| compound | symmetry | case | measured | functional | remark | ionization potential (IP) [eV] |
|---|---|---|---|---|---|---|
| W2MoS6 | - | neutral S vacancy (next to 2 Mo and 1 W) in a sheet, 27-atom cell | - | PBE | - | 5.66 |
| HfSe2 | - | sheet | - | HSE06 | - | 5.95 |
| marcasite-type iron diselenide | Pnnm | (010) surface plane, slab thickness = 8.7 Å | - | r2SCAN | doubtful | 5.10 |
| BiSbTe3 | - | 2D form | - | PBEsol | - | 5.14 |
| Ge4Te3S | - | sheet | - | PBE | - | 4.34 |
| indium(III) nitride | F-43m | (110) surface plane, slab thickness = 10.7 Å | - | HSE06 | - | 5.83 |
| Cl6SiZn | - | 2D form | - | rSCAN | - | 7.95 |
| Bi2MnSe2Te2 | R-3m | 2D form, 2L | - | PBE+D3(BJ) | - | 4.59 |
| ordered Na0.5Li2.5P | P3m1 | (11-20) surface plane, slab thickness = 8.6 Å | - | PBEsol | - | 3.54 |
| LaNbO8Si2 | I-4m2 | (100) surface plane, slab thickness = 10.3 Å | - | PBE | - | 6.92 |
| t-zirconium dioxide | - | (100) surface plane, slab thickness = 8.9 Å | - | LDA | - | 5.39 |
| GeSiSn | Cm | (010) surface plane, 8.4-Å-thick slab passivated with hydrogen | - | PBEsol | - | 4.64 |
| ordered W0.5Mo0.5SSe | Cm | 2D form, 2L | - | PBE0@PBE | doubtful | 5.73 |
| GeAsSe | Pnna | sheet, 1 layer | - | r²SCAN+D3(BJ) | - | 5.92 |
| B4 magnesia | - | (11-20) surface plane, slab thickness = 6.6 Å | MgO (Fm-3m): ionisation energy 6.7 eV (MIES) | HSE06 | - | 6.71 |
| α-quartz silicon dioxide | - | (0001) surface plane, slab thickness = 11.0 Å | SiO2 (amorphous): ionisation energy 9.4 eV | r²SCAN+rVV10 | - | 8.73 |
| BO4Sb | I41/amd | (110) surface plane, slab thickness = 6.7 Å | - | r²SCAN+D3(BJ)-ATM | - | 8.45 |
| GeSiO4 | Cmmm | (100) surface, 6.1 Å film | - | PBE | - | 8.15 |
| GeTiO4 | Cmmm | (100) surface, 9.7 Å film | - | LDA | - | 7.77 |
| 4H-Ge | P63/mmc | (0001) surface, 20.0 Å film, hydrogen-capped | - | r2SCAN | - | 4.42 |
| KH | Fm-3m | (110) surface, 11.9 Å film | - | rev-vdW-DF2 | - | 3.58 |
| HfSiO4 | I41/amd | (110) surface, 7.0 Å film | - | PBEsol | - | 7.88 |
| HgTe | F-43m | (110) surface, 7.1 Å film | HgTe (F-43m): ionisation energy 5.5 eV (photoelectric threshold) | PBE | - | 4.96 |
| B1 potassium fluoride | - | (001) surface plane, slab thickness = 10.8 Å | KF (Fm-3m): ionisation energy 10.44 eV (photoelectric threshold) | r2SCAN | - | 6.35 |
| lead(II) iodide | P42/mnm | (001) surface plane, slab thickness = 11.8 Å | - | HSE06@PBE | - | 6.19 |
| indium(III) antimonide | - | (110) surface plane, slab thickness = 18.2 Å | ionisation energy 4.77 eV (single crystal, (110) face, 300 K, p-type, 5e14 cm-3, photoelectric emission) | LDA | - | 4.66 |
| ordered Sn0.5Ge0.5S | Pmc21 | 2D form, 1-layer-thick film | - | LDA | doubtful | 5.23 |
| BInP2 | R3m | (11-20) surface plane, slab thickness = 7.3 Å | - | PBE | - | 5.05 |
| AlGaO3 | R3c | (11-20) surface plane, slab thickness = 9.8 Å | - | PBEsol | - | 7.11 |
| CuPt-ordered InP0.5As0.5 | R3m | (11-20) surface plane, slab thickness = 4.2 Å | - | HSE06@PBE | - | 5.61 |
| GaAl2As3 | P3m1 | (11-20) surface, 10.0 Å film | - | PBE | - | 5.18 |
| silicon | - | (111) surface plane, 9.5-Å-thick slab passivated with hydrogen | - | r2SCAN | - | 4.99 |